When CHCCCHC adsorbed on Ir(100) is calculated with rev-vdW-DF2, the minimum adsorbate–surface C–Ir distance is 1.95 angstrom, the maximum C–C bond distance in the adsorbate is 1.46 angstrom and the d_C–H of the adsorbed species is 1.09 angstrom.